Cu$_6$PdPt$_5$ (space group No. 10), cobalt substituting for platinum (next to 8 Cu and 4 Pt), 1 out of 10
functional: HSE06
density of states within about 0.4 eV of the Fermi level: 0.379 states/eV per atom
spin polarisation near the Fermi level: -1.81 %
net spin moment of the cell: 2.707 μB
largest spin moment on one atom: 2.523 μB

RuO2 (space group P42/mnm), Br substituting for O, 1 in 16
functional: r²SCAN
density of states within about 0.4 eV of the Fermi level: 0.602 states/eV per atom

Mg$_2$Sr$_3$ (space group No. 127), barium substituting for strontium (4-fold site), 1 out of 18
functional: mBEEF
density of states within about 0.4 eV of the Fermi level: 0.989 states/eV per atom

AgPd$_{14}$Nb (space group No. 123), neutral niobium on the palladium site (site 5 of 5), supercell of 32 atoms
functional: HSE06
density of states within about 0.4 eV of the Fermi level: 0.467 states/eV per atom

AuRhHf$_4$ (space group No. 123), neutral missing rhodium atom, supercell of 24 atoms
functional: GGA-PBEsol
density of states within about 0.4 eV of the Fermi level: 0.622 states/eV per atom

RuRh5Al6 (space group Immm), Sn substituting for Al (next to 6 Rh and 2 Ru), 1 in 12
functional: vdW-DF3-opt1
remark: doubtful
density of states within about 0.4 eV of the Fermi level: 0.289 states/eV per atom

GaIr$_2$Hf (space group No. 69)
functional: r2SCAN+SOC
density of states within about 0.4 eV of the Fermi level: 0.233 states/eV per atom

Ca3Mg3In8 (space group C2/m), neutral Ca vacancy (17-fold site), 28-atom cell
functional: r2SCAN+SOC
density of states within about 0.4 eV of the Fermi level: 0.325 states/eV per atom

Sc3SnN2 (space group P63/mmc)
functional: LDA
density of states within about 0.4 eV of the Fermi level: 0.262 states/eV per atom

Zr2RuGa8 (space group P4/mmm), Sn substituting for Ga (site 2 of 3), 1 in 32
functional: TM
density of states within about 0.4 eV of the Fermi level: 0.385 states/eV per atom

V2AlC MAX phase (space group P63/mmc), Pb substituting for V, 25% Pb
functional: r²SCAN
remark: doubtful: the cells may differ in a second way, such as a distortion that only some of them made, so their differences needn't come from the stated change
density of states within about 0.4 eV of the Fermi level: 0.575 states/eV per atom

Cr$_2$WV (space group No. 123), niobium substituting for tungsten, 1 out of 8
functional: HISS
density of states within about 0.4 eV of the Fermi level: 0.504 states/eV per atom

NiAs-type SnCu (space group P63/mmc), In substituting for Sn, 25% In
functional: LDA
density of states within about 0.4 eV of the Fermi level: 0.315 states/eV per atom

Ag5Bi2O6 (space group P-31m), Mn substituting for Ag (3-fold site), 1 in 15
functional: MS1
density of states within about 0.4 eV of the Fermi level: 0.088 states/eV per atom
spin polarisation near the Fermi level: -13.26 %
net spin moment of the cell: 2.998 μB
largest spin moment on one atom: 2.660 μB

Au$_2$Ba$_3$Ge$_4$ (space group No. 12), neutral missing germanium atom (next to 2 Au and 1 Ge), supercell of 27 atoms
functional: GGA-PBEsol
density of states within about 0.4 eV of the Fermi level: 0.558 states/eV per atom

Ga$_3$Zn$_3$V (space group No. 166)
functional: r2SCAN+SOC
density of states within about 0.4 eV of the Fermi level: 0.268 states/eV per atom

In$_3$Ru$_2$Sc$_3$ (space group No. 157), neutral scandium on the indium site, supercell of 24 atoms
functional: r2SCAN+D3(BJ)+SOC
density of states within about 0.4 eV of the Fermi level: 0.641 states/eV per atom

Cu$_5$Rh$_2$ (space group No. 15)
functional: HSEsol
density of states within about 0.4 eV of the Fermi level: 0.519 states/eV per atom

VPt14Zn (space group P4/mmm), Au substituting for Pt (site 1 of 5), 1 in 28
functional: vdW-DF3-opt2
density of states within about 0.4 eV of the Fermi level: 1.020 states/eV per atom

TaPt4 (space group I4/m)
functional: HSE06
density of states within about 0.4 eV of the Fermi level: 0.713 states/eV per atom

PtHf$_2$S$_2$Te$_2$Se$_2$ (space group No. 8)
functional: vdW-DF2
density of states within about 0.4 eV of the Fermi level: 0.361 states/eV per atom

Ti2InN (space group R3m), O substituting for N, 1 in 7
functional: r²SCAN
remark: doubtful: the average over energy may be far from the value at the Fermi level itself, and can even change the other way
density of states within about 0.4 eV of the Fermi level: 0.505 states/eV per atom

Sn$_3$Si$_3$CGe$_5$ (space group No. 8), neutral missing tin atom (next to 1 C), supercell of 36 atoms
functional: rVV10
density of states within about 0.4 eV of the Fermi level: 0.200 states/eV per atom

Ba2MgZn3Si4 (space group P-4m2), Pb substituting for Si (site 1 of 3), 5% Pb
functional: r2SCAN+SOC
remark: doubtful
density of states within about 0.4 eV of the Fermi level: 0.199 states/eV per atom